Q: What does r²SCAN+rVV10 give for SnBSe$_3$ (P1, triclinic) (at 300 K)?
A: The cubic anharmonicity of the forces at classical thermal amplitudes as a percentage of the harmonic term is 17, the 4ph percentage of the scattering rate of heat-carrying modes is 9 and the percentage contribution of tunneling to thermal conductivity is 9.

Task: estimate the r2SCAN meta-GGA result for YIn(AsO$_4$)$_2$ (I$\bar{4}$m2, tetragonal) (at 300 K).
Answer: cubic anharmonicity of the forces at classical thermal amplitudes as a percentage of the harmonic term 14, 4ph percentage of the scattering rate of heat-carrying modes 8 and percentage contribution of tunneling to thermal conductivity 7